Task: estimate the DFT-r2SCAN result for AuInS2 (space group P63/mmc, no. 194).
Answer: bandgap (r2SCAN, SOC not included) 1.26 eV

Q: What does DFT-r2SCAN give for Cs3Mg2HgF9 (space group P-3m1, no. 164)?
A: The bandgap (r2SCAN, SOC not included) is 3.98 eV.

Q: What does DFT-r2SCAN give for C17H17ClN2O2 (space group Pc, no. 7)?
A: The bandgap (r2SCAN, SOC not included) is 2.28 eV.

Task: estimate the DFT-r2SCAN result for RbNaAg2Cl4 (space group I222).
Answer: bandgap (r2SCAN, SOC not included) 2.01 eV

Task: estimate the DFT-r2SCAN result for TlIn(SeO4)2 (space group C2/m, no. 12).
Answer: bandgap (r2SCAN, SOC not included) 3.44 eV

Task: estimate the DFT-r2SCAN result for Rh2UO6 (space group P42/mnm).
Answer: bandgap (r2SCAN, SOC not included) 0.65 eV

Task: estimate the DFT-r2SCAN result for LaAuZnP2 (space group P3m1, no. 156).
Answer: bandgap (r2SCAN, SOC not included) 0.09 eV

Task: estimate the DFT-r2SCAN result for Sr5Al2F16 (space group Ccce).
Answer: bandgap (r2SCAN, SOC not included) 7.93 eV

Task: estimate the DFT-r2SCAN result for HfNF (space group P21/c, no. 14).
Answer: bandgap (r2SCAN, SOC not included) 2.92 eV

Q: What does DFT-r2SCAN give for C13H8Cl4N2 (space group P-1, no. 2)?
A: The bandgap (r2SCAN, SOC not included) is 3.12 eV.

Task: estimate the DFT-r2SCAN result for C7H11KO9S (space group P-1, no. 2).
Answer: bandgap (r2SCAN, SOC not included) 3.44 eV

Task: estimate the DFT-r2SCAN result for Na2U2O7 (space group C2/m).
Answer: bandgap (r2SCAN, SOC not included) 2.02 eV

Task: estimate the DFT-r2SCAN result for Sr3Os2O10 (space group C2/m).
Answer: bandgap (r2SCAN, SOC not included) 0.57 eV

Q: What does DFT-r2SCAN give for Sr2AgBr5 (space group C2/c, no. 15)?
A: The bandgap (r2SCAN, SOC not included) is 2.85 eV.

Task: estimate the DFT-r2SCAN result for Ta3SeI7 (space group P63mc, no. 186).
Answer: bandgap (r2SCAN, SOC not included) 0.74 eV

Task: estimate the DFT-r2SCAN result for K2B4O5(OH)4 (space group Pbcn).
Answer: bandgap (r2SCAN, SOC not included) 5.86 eV

Task: estimate the DFT-r2SCAN result for ScSeS (space group C2/m, no. 12).
Answer: bandgap (r2SCAN, SOC not included) 0.36 eV

Q: What does DFT-r2SCAN give for K4Os2OCl10 (space group I4/mmm, no. 139)?
A: The bandgap (r2SCAN, SOC not included) is 0.90 eV.

Task: estimate the DFT-r2SCAN result for C9H18S2Te (space group P21).
Answer: bandgap (r2SCAN, SOC not included) 3.41 eV

As measured, ZnSiAs2 (I-42d) has a band gap of 1.74 eV (chalcopyrite, 298 K, pseudodirect).
Q: What does DFT-r2SCAN give for chalcopyrite ZnSiAs2 (space group I-42d)?
A: The bandgap (r2SCAN, SOC not included) is 1.43 eV.

Task: estimate the DFT-r2SCAN result for Ba4N2HCl (space group R-3m).
Answer: bandgap (r2SCAN, SOC not included) 1.28 eV

Q: What does DFT-r2SCAN give for Ag2Hg2Te3O12 (space group P21/c, no. 14)?
A: The bandgap (r2SCAN, SOC not included) is 0.55 eV.

Q: What does DFT-r2SCAN give for Tl2BiSbTe4 (space group P2/m, no. 10)?
A: The bandgap (r2SCAN, SOC not included) is 0.37 eV.

Q: What does DFT-r2SCAN give for Ba3SiO5 (space group I4/mcm, no. 140)?
A: The bandgap (r2SCAN, SOC not included) is 4.01 eV.